DFT results

When substitutional Pd on the Rh site (Pd_Rh) in cubic RhCo₂ (Fd3̄m, cubic) (1 in every 8 substituted) is calculated with LDA (remark: doubtful: the average over energy may be far from the value at the Fermi level itself, and can even change the other way), the spin polarization around the Fermi energy is -54.78 %.
We ran r2SCAN on the rhombohedral Co₃Cu₅(112̄0) surface (R3̄m, rhombohedral) (film thickness 6.2 Å) (remark: doubtful) and found that its spin polarization around the Fermi energy is -44.01 %.
We ran LDA on a (100)-cut slab of NbNi₈ (approx. thickness: 11 Å, orientation: {110} (parent cubic basis)) (remark: doubtful: the smearing may have much effect on the result) and found that its spin polarization around the Fermi energy is -27.08 % and its largest on-site spin moment is 0.445 Bohr magnetons.
We ran r2SCAN on Cu substituting for Pd in ScPdNi2 (P4/mmm) (1 in 8) (remark: doubtful: the average over energy may be far from the value at the Fermi level itself, and can even change the other way) and found that its spin polarization around the Fermi energy is -51.86 %.
We ran PBEsol on the orthorhombic FeCo₆Ni₂(110) surface (Immm, orthorhombic) (film thickness 9.3 Å) (remark: doubtful) and found that its spin polarization around the Fermi energy is -72.78 %.
When a neutral vacancy on the Si sublattice (V_Si) in tetragonal MnCo₂Si (P4/mmm, tetragonal) (32 atoms per supercell) is calculated with r2SCAN+rVV10 (remark: doubtful: the average over energy may be far from the value at the Fermi level itself, and can even change the other way), the spin polarization around the Fermi energy is 47.81 %.
We ran r2SCAN+rVV10 on rhombohedral barium chromate(V) (R3̄m, rhombohedral) and found that its spin polarization around the Fermi energy is 100 % and its largest on-site spin moment is 0.849 Bohr magnetons.
We ran LDA on the tetragonal IrCo₂Al(110) surface (P4/mmm, tetragonal) (film thickness 7.4 Å) and found that its spin polarization around the Fermi energy is -13.17 % and its largest on-site spin moment is 0.707 Bohr magnetons.
We ran rVV10 on a neutral H interstitial in ZrNb2MoS8 (Imm2) (24-atom cell) and found that its spin polarization around the Fermi energy is -0.46 %.
We ran LDA on substitutional Ni on the vanadium site (Ni_V) in cubic Rb₂LiVF₆ (Fm3̄m, cubic) (1 in every 4 substituted) and found that its spin polarization around the Fermi energy is 78.49 %, its total spin moment per cell is 7.002 Bohr magnetons and its largest on-site spin moment is 1.632 Bohr magnetons.
When Cr on a lattice site (Cr_Sn) in gray tin (elemental tin) (1 in every 32 substituted) is calculated with HISS (remark: doubtful), the spin polarization around the Fermi energy is 36.56 % and the total spin moment per cell is 2.759 Bohr magnetons.
When substitutional In on the Co site (In_Co) in full-Heusler Co₂FeAl (1 in every 16 substituted) is calculated with r2SCAN, the spin polarization around the Fermi energy is 11.87 %, the total spin moment per cell is 41.2 Bohr magnetons and the largest on-site spin moment is 2.955 Bohr magnetons.
When tetragonal KNaLiNiO₂ (I4̄m2, tetragonal) is calculated with PBEsol, the spin polarization around the Fermi energy is -97.21 %, the largest on-site spin moment is 0.730 Bohr magnetons and the energy of mixing ΔE_mix (reference states: KNa₂NiO₂ and KLi₂NiO₂, both in space group I4/mmm) is 35.06 meV per atom.
When substitutional Nb on the Mg site (Nb_Mg) in tetragonal MgV₂O₄ (I4₁/amd, tetragonal) (1 in every 4 substituted) is calculated with r2SCAN+D3(BJ) (remark: not the ground state), the spin polarization around the Fermi energy is 98.41 %, the total spin moment per cell is 19 Bohr magnetons and the largest on-site spin moment is 1.883 Bohr magnetons.
We ran PBEsol on the hexagonal DyAgSn(101̄0) surface (P6₃mc, hexagonal) (film thickness 4.1 Å) and found that its spin polarization around the Fermi energy is -70.36 % and its largest on-site spin moment is 4.509 Bohr magnetons.
When the tetragonal Fe₂CoPt₂Ni(110) surface (P4mm, tetragonal) (film thickness 5.6 Å) is calculated with r2SCAN (remark: doubtful), the spin polarization around the Fermi energy is -71.86 %.
We ran PBEsol on CeCu2In (Fm-3m) (remark: doubtful) and found that its spin polarization around the Fermi energy is 12.09 % and its largest on-site spin moment is 0.120 Bohr magnetons. Experimentally, it has an ordered moment of 0.1 μB (for Ce).
When rhombohedral InCoF₆ (R3̄, rhombohedral) is calculated with r2SCAN (remark: doubtful: the cell's symmetry or starting geometry may have kept it from a lower structure), the spin polarization around the Fermi energy is -99.97 %.
We ran BEEF-vdW on the tetragonal MgFe₄Sn₆(001) surface (I4̄2m, tetragonal) (film thickness 9.5 Å) (remark: doubtful) and found that its spin polarization around the Fermi energy is -39.78 %.
We ran r2SCAN on substitutional Pt on the Rh site (Pt_Rh) in hexagonal Rh₃Co (P6₃/mmc, hexagonal) (1 in every 18 substituted) and found that its spin polarization around the Fermi energy is -16.30 %.
We ran PBEsol on a (001)-cut slab of Co₂Pt (about 11 Å thick, with iron in place of the outermost cobalt) (remark: doubtful) and found that its spin polarization around the Fermi energy is -68.74 %.
When the tetragonal CoPt₃(100) surface (I4/mmm, tetragonal) (film thickness 5.7 Å) is calculated with WC (remark: doubtful), the spin polarization around the Fermi energy is -47.26 %.
We ran LDA on MnO (P-62m) (remark: doubtful) and found that its spin polarization around the Fermi energy is 17.86 %.
We ran LDA on a neutral vacancy on the Sb sublattice (V_Sb) (next to 1 Co and 3 Fe) in rhombohedral Ti₂FeCoSb₂ (R3m, rhombohedral) (24 atoms per supercell) (remark: doubtful) and found that its spin polarization around the Fermi energy is -39.74 %, its total spin moment per cell is 3.096 Bohr magnetons and its largest on-site spin moment is 1.802 Bohr magnetons.
When a (010)-cut slab of Ru₂PtGa₃ (≈13-Å-thick layer, film plane {110} in the underlying cubic frame, outermost Ru exchanged for Fe) is calculated with r2SCAN, the spin polarization around the Fermi energy is -15.09 % and the largest on-site spin moment is 2.714 Bohr magnetons.
We ran r2SCAN on substitutional vanadium on the Nb site in tetragonal Cs₂NaNbOF₅ (I4mm, tetragonal) (1 in every 4 substituted) (remark: doubtful: the run may have ended in a false, metastable or unconverged electronic or spin state) and found that its spin polarization around the Fermi energy is 61.93 % and its total spin moment per cell is 2.006 Bohr magnetons.
When Ti substituting for V (site 1 of 2) in V3Mo5N8 (P-6m2) (16.7% Ti) is calculated with HSE06, the spin polarization around the Fermi energy is -20.43 %, the total spin moment per cell is 7.569 Bohr magnetons and the largest on-site spin moment is 1.514 Bohr magnetons.
When orthorhombic Mg₄MnNi₇ (C222₁, orthorhombic) (middle pair) is calculated with PBEsol (remark: doubtful), the spin polarization around the Fermi energy is 0.23 % and the total spin moment per cell is 6.364 Bohr magnetons.
We ran PBEsol on the tetragonal Fe₂Pd₃Au(110) surface (P4/mmm, tetragonal) (film thickness 7.7 Å) (remark: doubtful) and found that its spin polarization around the Fermi energy is -63.23 %.
When the trigonal CoAg₃Cu₂(112̄0) surface (P3m1, trigonal) (film thickness 6.8 Å) is calculated with HSE06 (remark: doubtful), the spin polarization around the Fermi energy is -14.37 %.
We ran r2SCAN+rVV10 on the cubic MgRuCoGe(110) surface (F4̄3m, cubic) (film thickness 6.3 Å) and found that its spin polarization around the Fermi energy is -9.21 % and its largest on-site spin moment is 1.600 Bohr magnetons.
We ran optPBE-vdW on the orthorhombic Mg₂FeGa₃(010) surface (Cmcm, orthorhombic) (film thickness 8.5 Å) (remark: doubtful) and found that its spin polarization around the Fermi energy is -38.21 %.